DFT results

| Compound | Space group | System | Functional | Remark | Result | experiment |
|---|---|---|---|---|---|---|
| alpha′-Ag3In | - | vanadium on the Ag site, 1 out of 24 | r2SCAN meta-GGA | - | lattice constant a 4.185 Å; mean distance from the doped site to its 12 nearest neighbours 2.953 Å; change in volume per atom 0.021 % | - |
| BiFe2O6Sc | Amm2 | neutral O vacancy defect (next to 1 Fe), periodic cell with 30 atoms | HSE06 hybrid DFT | not the ground state | largest shift of a host atom 0.521 Å | - |
| CoMgO3 (0001) surface | R-3 | 18.0 Å thick | vdW-DF | - | work function 6.97 eV | - |
| cadmium diarsenide (CdAs2) | I4_122 | Cu on the As site, 1 out of 16 | r2SCAN+rVV10 | - | calculated widest gap near the Fermi level 0.700 eV; calculated gap between filled and empty levels 0.700 eV | undoped CdAs2 (I4122): band gap 1.0 eV (298 K) |
| Sc3Sn2Zr | P-4m2 | neutral Sc antisite on the Zr site, relative to the pure elements, supercell of 24 atoms | DFT (PBEsol) | - | formation energy -0.16 eV | - |
| Hf3ScZr2 | P-62m | neutral Zr vacancy defect, relative to the pure elements, supercell of 48 atoms | r2SCAN+D3(BJ)-ATM | - | formation energy 2.84 eV | - |
| chalcopyrite AgInSe2 | I-42d | Ga substituting for In, 1 in 10 | LAK | doubtful: it includes the strain energy of another functional's geometry | substitution energy 0.12 eV | - |
| TaTiW6 | P4/mmm | Pb on the Ta site, 1 out of 4 | r2SCAN meta-GGA | - | lattice constant a 4.511 Å; lattice constant c 6.371 Å; mean distance from the doped site to its 8 nearest neighbours 2.821 Å; change in volume per atom 1.083 % | - |
| MgCd2Cl6 | - | sheet | MS1 | - | ionization potential 8.24 eV | - |
| Ca4Ir | Pm-3m | Co on the Ir site, 1 out of 8 | vdW-DF2 | doubtful: it includes the strain energy of another functional's geometry | substitution energy 1.80 eV | - |
| ordered PtS0.5SeTe0.5 | Pm | - | r2SCAN meta-GGA | - | density of states within about 0.4 eV of the Fermi level 0.231 states/eV per atom | - |
| Hf3S2SeTe3 | Cm | neutral Te vacancy defect (site 3 of 3), relative to the pure elements, supercell of 27 atoms | r2SCAN meta-GGA | doubtful: it includes the strain energy of another functional's geometry | formation energy 3.09 eV | - |
| GeHfO8Ti2 | Pmm2 | F on the O site (site 6 of 8), 1 out of 32 | DFT (PBEsol) | - | substitution energy -0.27 eV | - |
| In5Sn3 | P4/mmm | Pb on the Sn site (site 1 of 2), Pb doping level: 16.7% | vdW-DF | - | density of states within about 0.4 eV of the Fermi level 0.488 states/eV per atom | - |
| Co3Cu5Pt | Fmm2 | - | MACE-MPA-0 (machine-learned potential) | - | shear modulus (Hill average) 64.15 GPa; Young's modulus (Hill average) 169.4 GPa; highest zone-centre vibration of the computed cell 228.1 cm⁻¹; energy of mixing from Co4Cu5 and Pt4Cu5 in the I4/mmm structure -13.93 meV/atom; Poisson's ratio (Hill average) 0.320; longitudinal speed of sound in a polycrystal 4.801 km/s | - |
| In6N2P3Sb | Pm | Te substituting for P (site 2 of 3), 1 in 6 | DFT (PBEsol) | - | substitution energy 0.29 eV | - |